* MoW2YO8 (P2/c, monoclinic): r²SCAN+U NN W–O separation 1.86 angstrom, NN Mo–O separation 2.09 angstrom, NN Y–O separation 2.18 angstrom
* CrSrCsCl6 (P312, trigonal): r²SCAN+U+rVV10 NN Cr–Cl separation 2.37 angstrom, NN Sr–Cl separation 2.87 angstrom, NN Cs–Cl separation 3.42 angstrom
* NdLi3Sb2 (P-3m1, trigonal): r²SCAN NN Li–Sb separation 2.75 angstrom, minimum Li–Li interatomic distance 2.86 angstrom, NN Nd–Sb separation 3.25 angstrom
* CaMn6P4 (P-6m2): r²SCAN NN Mn–P separation 2.39 angstrom, NN Ca–P separation 2.87 angstrom
* Bi2PtPd9 (P4/mmm, tetragonal): r²SCAN minimum Pd–Pd interatomic distance 2.78 angstrom, NN Pd–Pt separation 2.78 angstrom, NN Pd–Bi separation 2.82 angstrom
* Ga2FeTeO8 (Cmmm, orthorhombic): r²SCAN+U NN Fe–O separation 1.88 angstrom, NN Te–O separation 1.91 angstrom, NN Ga–O separation 1.94 angstrom
* ReSrBa2O6 (R-3, rhombohedral): r²SCAN NN Re–O separation 1.92 angstrom, NN Sr–O separation 2.42 angstrom, NN Ba–O separation 2.72 angstrom
* Rh4LaSr (F-43m, cubic): r²SCAN minimum Rh–Rh interatomic distance 2.71 angstrom, NN La–Rh separation 3.18 angstrom, NN Sr–Rh separation 3.18 angstrom
* PaPbTl2Cl8 (Pmmm, orthorhombic): r²SCAN+rVV10 NN Pa–Cl separation 2.73 angstrom, NN Pb–Cl separation 2.98 angstrom, NN Tl–Cl separation 3.10 angstrom
* Hf2AuGa2 (P4/mbm): r²SCAN minimum Ga–Ga interatomic distance 2.47 angstrom, NN Au–Ga separation 2.56 angstrom, NN Hf–Ga separation 2.79 angstrom
* In5Pt11 (P2/m, monoclinic): r²SCAN NN Pt–In separation 2.73 angstrom, minimum Pt–Pt interatomic distance 2.81 angstrom
* Ti2InN (R3m): r²SCAN NN Ti–N separation 2.08 angstrom, NN Ti–In separation 2.98 angstrom
* Y2Ni5P3 (Cmc21): r²SCAN NN Ni–P separation 2.12 angstrom, NN Y–P separation 2.78 angstrom
* BaMg5Au2 (Immm): r²SCAN NN Mg–Au separation 2.69 angstrom, NN Ba–Au separation 3.53 angstrom
* Bi8La10O27 (P1, triclinic): r²SCAN NN Bi–O separation 2.03 angstrom, NN La–O separation 2.29 angstrom
* AgBa2Sb3 (Fmmm, orthorhombic): r²SCAN+rVV10 NN Ag–Sb separation 2.69 angstrom, NN Ba–Sb separation 3.47 angstrom
* Au4In2Ge (P-1): r²SCAN NN Au–Ge separation 2.51 angstrom, NN Au–In separation 2.73 angstrom
* Ga2Ag2Ca (P4/nmm, tetragonal): r²SCAN NN Ag–Ga separation 2.53 angstrom, NN Ca–Ag separation 3.27 angstrom
* La6BiSb2As3 (C2/m): r²SCAN+rVV10 NN La–As separation 3.10 angstrom, NN La–Sb separation 3.24 angstrom, NN La–Bi separation 3.27 angstrom
* Sc5Mg4 (P63/mcm): r²SCAN NN Sc–Mg separation 2.92 angstrom, minimum Mg–Mg interatomic distance 3.14 angstrom, minimum Sc–Sc interatomic distance 3.14 angstrom
* BiHgBaK (F-43m, cubic): r²SCAN+rVV10 NN Ba–Hg separation 3.61 angstrom, NN K–Bi separation 3.61 angstrom, NN K–Hg separation 3.61 angstrom
* Mn2Pd3Cu2 (C2/m): r²SCAN minimum Cu–Cu interatomic distance 2.55 angstrom, NN Mn–Cu separation 2.63 angstrom, NN Pd–Cu separation 2.63 angstrom, NN Mn–Pd separation 2.65 angstrom
* InZn2Pd5Ca2 (P4/mbm, tetragonal): r²SCAN NN Pd–Zn separation 2.51 angstrom, NN Ca–Zn separation 2.80 angstrom, NN Pd–In separation 2.82 angstrom
* AcTlRb2F8 (P2/m, monoclinic): r²SCAN NN Tl–F separation 2.15 angstrom, NN Ac–F separation 2.47 angstrom, NN Rb–F separation 2.77 angstrom
* PtGe (P63/mmc): r²SCAN NN Pt–Ge separation 2.59 angstrom
* NpCaNaCl6 (P-31c, trigonal): r²SCAN+U NN Ca–Cl separation 2.74 angstrom, NN Np–Cl separation 2.76 angstrom, NN Na–Cl separation 2.88 angstrom
* PuSrCs2O4 (P2/m, monoclinic): r²SCAN+U NN Pu–O separation 2.18 angstrom, NN Sr–O separation 2.53 angstrom, NN Cs–O separation 3.01 angstrom
* Zn5Ho (P63/mmc, hexagonal): r²SCAN minimum Zn–Zn interatomic distance 2.45 angstrom, NN Ho–Zn separation 3.02 angstrom
* GaY4Te2S (P2/m, monoclinic): r²SCAN+rVV10 NN Y–Ga separation 2.82 angstrom, NN Y–S separation 2.84 angstrom, NN Y–Te separation 3.08 angstrom
* PdSn3 (Cmcm): r²SCAN NN Pd–Sn separation 2.85 angstrom
* BiRh6La12 (Im-3, cubic): r²SCAN NN La–Rh separation 2.67 angstrom, NN La–Bi separation 3.79 angstrom
* Fe2PtAl (F-43m): r²SCAN NN Fe–Al separation 2.57 angstrom, NN Fe–Pt separation 2.57 angstrom